Simulation summary

Formula; Space group; Case; Theory; Remark; DOS effective mass including valley degeneracy at room temperature [m_e]; Effective DOS N_eff (T = 300 K) [×10¹⁹ per cm³]; Modeled Seebeck coefficient at a carrier concentration of 1 × 10¹⁸ cm⁻³ and 300 K [uV/K]; Modeled maximum power factor at room temperature [μW/(cm K²)]; Optical permittivity ε_opt; Static dielectric constant
LiNbO3-type zinc tin trioxide; R3c, #161; holes; PBEsol on HSE06 bands+SOC; At their thermal speed the carriers would travel less than 0.5 nm between collisions, so transport in bands, which the calculation assumes, doesn't hold; 8.0; 56; 730; 7.9; 4.20; 17.0